RPBE ΔSCF on r2SCAN+rVV10 geometries gives a surface Co atom (bonded to 9 Co, and to 2 C and Ru of the adsorbate; 0.1 Å above the adsorbate-free surface's top heavy atom) beside intact adsorbed tricarbonyl(1,3-cyclohexadiene)ruthenium on clean Co(0001) surface (adsorption density 1.19 nm⁻²) (remark: its lab check passed, but had no case like this; about the mean of a spin-split line) a Co 2p3/2 binding energy shift relative to the substrate peak of -0.03 eV. r2SCAN ΔSCF on r2SCAN+rVV10 geometries gives a surface Co atom (bonded to 7 Si, and to I of the adsorbate; 0.5 Å below the adsorbate-free surface's top heavy atom) beside reacted HfI4 (split into HfI3 (on Co and Si) and I (on Co and Si)) on CoSi₂(111) without adsorbates, its outer trilayer consisting of one Co plane between two Si planes (adsorption density 0.91 nm⁻²) (remark: its lab check passed, but had no case like this; other products may be lower) a Co 2p3/2 binding energy shift relative to the substrate peak of -0.23 eV, an initial-state component of the Co 2p3/2 binding energy shift with respect to the substrate line of -0.10 eV and a relaxation contribution to the Co 2p3/2 chemical shift with respect to the substrate peak of -0.13 eV.